rVV10 run on S₈Si₃Zr (space group P2/m, no. 10) finished: volume = 20 Å³/atom
HSE06+D3 run on LiOTl (space group Pmmn, no. 59) finished: calculated smallest direct gap = 1.677 eV
r2SCAN+rVV10 run on SnTe3 (space group P4/nmm), started as P21/m finished: energy of formation = -0.1 eV/atom
PBE0 run on C₂₀H₁₈ (space group C2, no. 5), at 4.5 GPa finished: calculated band gap = 4.3 eV
MACE-MPA-0 (machine-learned potential) run on Co₂PdSe₄ (space group P1, no. 1), ordered, space group Cm finished: energy relative to the C2/m order = 31.03 meV/atom
HSE06+D3 run on C₂₈H₁₂F₄N₄O₂S₂ (space group P1̄, no. 2) (remark: doubtful) finished: hole mass (harmonic mean over directions) = 2.334 m_e
MS-B86bl run on Ge₂Mn (space group I4/mmm, no. 139) finished: volume = 14 Å³/atom
GGA-PBEsol run on GaPt₃Y₄ (space group Pmm2, no. 25) finished: volume = 22 Å³/atom
r²SCAN run on ordered Hg₀.₅Mg₀.₅Se (space group Cmc2₁, no. 36) finished: hole mass (harmonic mean over directions) = 0.600 m_e
r²SCAN run on Zn3SnHg2S6 (space group P1) finished: elastic Debye temperature = 156.3 K
HSE run on sodium bromide (space group P6₃/mmc, no. 194), at 3 GPa finished: calculated band gap = 5.3 eV; vs expt.: NaBr (NaCl structure, Fm-3m) at ambient pressure: band gap = 7.5 eV (approximate value)
GGA-PBEsol run on Pb6SSeTe4 (space group Cm), -2% biaxial strain in the (100) plane finished: volume = 30 Å³/atom